Calculated properties

formula  symmetry  case  functional  remark  result
W8Co  No. 139  at the lattice parameters of V8Co  PBEsol+DMFT  -  maximum long-time d-shell magnetic moment in the paramagnetic phase 0.501 μB; maximum short-time (τ = 0) d-shell moment 1.495 μB; m*/m_band 1.270
Sr2CrTaO6  Fm-3m  spins alternating (001) planes  r²SCAN  -  calculated density 6.791 g/cm³; average nearest-neighbour interatomic distance 2.137 Å
CsHgScCl6  No. 149  -  AM05  -  computed smallest valence-to-conduction band gap at the same k-point 2.577 eV
NpPd2Si2  No. 139  (110) biaxial strain, ε∥ = +3.6%, ε⊥ = 0  HSE06  not the ground state; doubtful: the cell isn't fully relaxed  magnetization M 0.9 μB per atom